r²SCAN predicts that Ni4La2Ge3P [P4mm, tetragonal] has a V/N of 16.9 A^3/atom.